DFT results

At the r2SCAN shifted to the HSE06 gap level, Cu2HoGdO4 (space group P-3m1, trigonal) shows an ordinary-ray index of refraction at a wavelength of 589 nm of 2.23 and a refractive index nc at 589 nm of 2.05.